Simulation summary

Calculations on SrCaAuP in F-43m, #216 with hybrid DFT (HSE06) yield a softest optical mode frequency at q = 0 (negative if unstable) of 79.21 1/cm.

With hybrid DFT (HSE06), we obtain for ordered Cs0.5K0.5InO in Cm, #8 (+3.6% shear, axes [001] and [010]) a softest optical mode frequency at q = 0 (negative if unstable) of 50.20 1/cm.

With DFT (PBEsol), we obtain for Au2Nb3 in I4/mmm, #139 (at p = 3 GPa) a softest optical mode frequency at q = 0 (negative if unstable) of 84.23 1/cm.

With DFT (r2SCAN), we obtain for CaHfSi2O7 in C2, #5 a softest optical mode frequency at q = 0 (negative if unstable) of 73.89 1/cm, an average high-frequency dielectric constant of 3.107 and a polarization-averaged long-wavelength refractive index of 1.763.